HSE predicts that orthorhombic AgPtPS₂ (Cmc2₁, No. 36) has a calculated minimum direct energy gap of 1.39 eV, a calculated electronic band gap Eg with SOC included of 1.00 eV, a crystallographic density Dx of 7.24 g/cm^3 and a decomposition energy (negative if stable) of 49 meV per atom.
r²SCAN gives the orthorhombic GdMg₂Co(041) surface (Cmcm, No. 63) an electron work function of 2.9 eV.